Computed values

[rev-vdW-DF2] tetragonal Pd2Te(001) surface [#139], 12.3 Å thick (remark: doubtful: it includes the strain energy of another functional's geometry): E_surf = 1.35 J/m²
[GGA-PBEsol] cubic ScZrNi2(110) surface [#225], 8.9 Å thick: E_surf = 1.48 J/m²
[r²SCAN] trigonal CaZnO2(10-10) surface [#152], 6.3 Å thick: E_surf = 1.07 J/m²
[GGA-PBEsol] orthorhombic CdHg4STe4(100) surface [#44], 6.8 Å thick: E_surf = 0.22 J/m²
[r²SCAN] tetragonal Ti2Ni2Ga(100) surface [#127], 10.0 Å thick: E_surf = 2.38 J/m²
[PET-OMAD-S (machine-learned potential)] monoclinic RuRh2Pt6(001) surface [#12], 7.8 Å thick: E_surf = 2.55 J/m²
[WC] rhombohedral Ca2NiCu(11-20) surface [#160], 6.1 Å thick: E_surf = 1.12 J/m²
[PET-OMat-S (machine-learned potential)] trigonal V4Cr2Mn3(11-20) surface [#164], 8.0 Å thick: E_surf = 2.96 J/m²
[r²SCAN] Cu3ZnAl2 [Imma], (001) surface, 12.5 Å film: E_surf = 1.13 J/m²
[DFT-LDA] HfWS4 [P21], (100) surface, 16.9 Å film (remark: doubtful: it includes the strain energy of another functional's geometry): E_surf = 0.75 J/m²
[r2SCAN+D3(BJ)-ATM] rhombohedral MgVN2(11-20) surface [#166], 8.7 Å thick (remark: doubtful: it includes the strain energy of another functional's geometry): E_surf = 2.37 J/m²
[GGA-PBEsol] hexagonal Cd3S2Te(10-10) surface [#186], 11.1 Å thick: E_surf = 0.25 J/m²